In3P2Sb (P2), In_P[0] defect (site 3 of 3), 24-atom cell, from the pure elements
functional: PET-OMat-S (machine-learned potential)
formation enthalpy: 1.54 eV

Al2GaAs3 (C2/m), As_Ga[0] defect, 30-atom cell, from the pure elements
functional: GGA-PBE
remark: doubtful: it includes the strain energy of another functional's geometry
formation enthalpy: 0.40 eV

ScYN2 (Pmmn), O_i[0] defect, 32-atom cell, from the pure elements
functional: GGA-PBE
remark: doubtful: it includes the strain energy of another functional's geometry
formation enthalpy: 0.30 eV

MoW3S8 (P-6m2), v_S[0] defect (site 1 of 4), 48-atom cell, from the pure elements
functional: PET-OMat-S+D3(BJ) (machine-learned potential)
formation enthalpy: 3.57 eV